Formula  Space group  System  Method  Remark  Result
V4S7Se  R3m  -  PBE  -  mean density of states in a window of roughly ±0.4 eV centred on EF 0.632 states/eV per atom; spin polarisation near the Fermi level 30.08 %; maximum atom-resolved spin moment 0.970 Bohr magnetons
AuInSn  Amm2  -  r2SCAN  -  mean density of states in a window of roughly ±0.4 eV centred on EF 0.354 states/eV per atom
WCoNi2Si8  P2/m  -  MS2  -  mean density of states in a window of roughly ±0.4 eV centred on EF 0.382 states/eV per atom
NbRu3O8  R-3  -1.2% [1-100] uniaxial strain  PBEsol  -  mean density of states in a window of roughly ±0.4 eV centred on EF 0.669 states/eV per atom
La2NiIn5Ga5  I-4m2  (001) in-plane biaxial strain of +1.6%  WC  -  mean density of states in a window of roughly ±0.4 eV centred on EF 0.377 states/eV per atom
PdMnSbBi  P3m1  (0001) in-plane biaxial strain of -1.5%  PBEsol  -  mean density of states in a window of roughly ±0.4 eV centred on EF 0.614 states/eV per atom; maximum atom-resolved spin moment 3.274 Bohr magnetons; E(ε) − E(0) 2.344 meV per atom; half-trace of the in-plane stress tensor (compression negative) -1.159 GPa
Zr3TiN4  Imma  -  LDA  -  mean density of states in a window of roughly ±0.4 eV centred on EF 0.389 states/eV per atom
Te  Pm-3m  -  PBE+D3  -  mean density of states in a window of roughly ±0.4 eV centred on EF 0.565 states/eV per atom
Co4NiSi10  R-3m  +2.4% biaxial strain in the (10-10) plane  LDA  -  mean density of states in a window of roughly ±0.4 eV centred on EF 0.286 states/eV per atom; half-trace of the in-plane stress tensor (compression negative) 7.276 GPa
HfNbN2  C2/m  C2/m configuration  r2SCAN+rVV10  -  mean density of states in a window of roughly ±0.4 eV centred on EF 0.331 states/eV per atom
δ-MoN  P63mc  +2.4% biaxial strain in the (0001) plane  PBEsol  -  mean density of states in a window of roughly ±0.4 eV centred on EF 0.398 states/eV per atom
Sn4Hg2Se3Te3  P2/m  at 4 GPa  PBEsol  -  mean density of states in a window of roughly ±0.4 eV centred on EF 0.355 states/eV per atom
TaNb5As6  P-6m2  -  LAK  -  mean density of states in a window of roughly ±0.4 eV centred on EF 0.217 states/eV per atom
ScTiN2  P4mm  -  PBE  -  mean density of states in a window of roughly ±0.4 eV centred on EF 0.294 states/eV per atom; ΔE relative to the P4/mmm ordered structure (22% unlike pairs) -0.178 meV per atom
MgTi4O8  R-3m  (0001) in-plane biaxial strain of +0.8%  PBEsol  -  mean density of states in a window of roughly ±0.4 eV centred on EF 0.332 states/eV per atom; E(ε) − E(0) 1.286 meV per atom; half-trace of the in-plane stress tensor (compression negative) 2.588 GPa
Au3Cu5Sn8  P-3m1  -  PW91  -  mean density of states in a window of roughly ±0.4 eV centred on EF 0.348 states/eV per atom
TiPtSe2Te2  P3m1  +1.5% biaxial strain in the (0001) plane  r2SCAN  doubtful: the average over energy may be far from the value at the Fermi level itself, and can even change the other way  mean density of states in a window of roughly ±0.4 eV centred on EF 0.346 states/eV per atom
PbPdO2  Imma  -  LDA  -  mean density of states in a window of roughly ±0.4 eV centred on EF 0.092 states/eV per atom
TaW3S6Te2  P3m1  -0.75% [1-100] uniaxial strain  r2SCAN  -  mean density of states in a window of roughly ±0.4 eV centred on EF 0.213 states/eV per atom
Ru2Co2NiSi10  Cm  (001) in-plane biaxial strain of +3%  PBEsol  -  mean density of states in a window of roughly ±0.4 eV centred on EF 0.377 states/eV per atom; E(ε) − E(0) 11.32 meV per atom; half-trace of the in-plane stress tensor (compression negative) 4.701 GPa
Ge2C  P3m1  at 4 GPa  WC  -  mean density of states in a window of roughly ±0.4 eV centred on EF 0.146 states/eV per atom
MgPbPt6O8  Pm-3  -  PBE  doubtful  mean density of states in a window of roughly ±0.4 eV centred on EF 0.251 states/eV per atom
MnFePtNi9  P4mm  +2% biaxial strain in the (110) plane  PBE  -  mean density of states in a window of roughly ±0.4 eV centred on EF 1.152 states/eV per atom; spin polarisation near the Fermi level -44.21 %; maximum atom-resolved spin moment 3.429 Bohr magnetons; E(ε) − E(0) 10.52 meV per atom; half-trace of the in-plane stress tensor (compression negative) 7.068 GPa
alpha-AgF2  Pbca  -  LDA  -  mean density of states in a window of roughly ±0.4 eV centred on EF 0.546 states/eV per atom